Crystal & Case & Theory & Remark & Result \\
\hline
Ga-Zn-O in the amorphous phase (Ga:Zn at. ratio 5:1) & Ga atom (bonded to 5 O; 3.54 Å from the defect) at an O vacancy holding two H (charge 0; as two H on metals; the missing O was bonded to 3 Ga; nearest metals Ga at 1.7 Å, Ga at 1.9 Å, Ga at 2.1 Å, Zn at 2.9 Å and Ga at 3.0 Å) & DFT-r2SCAN & such values missed their lab check; a learned potential made the glass; the sign means little, as η is near 1 & quadrupole coupling C_Q of ⁷¹Ga 18.6 MHz; field-gradient asymmetry η 0.90 \\
In-Ga-O in the amorphous phase (In:Ga at. ratio 1:5) & Ga atom (bonded to 4 O; 3.22 Å from the defect) at interstitial H (charge +1; as a hydroxyl; nearest metals Ga at 2.3 Å, Ga at 2.5 Å, Ga at 2.6 Å, Ga at 3.0 Å and Ga at 3.2 Å) & LAK on r2SCAN geometries & such values missed their lab check; a learned potential made the glass & quadrupole coupling C_Q of ⁷¹Ga -19.6 MHz \\
non-crystalline Ga$_{2}$O$_{3}$ & Ga atom (bonded to 4 O at 1.79 to 1.87 Å), no defects, quench #7 & r2SCAN with semicore states & such values missed their lab check; a learned potential made the glass & quadrupole coupling C_Q of ⁷¹Ga -20.9 MHz \\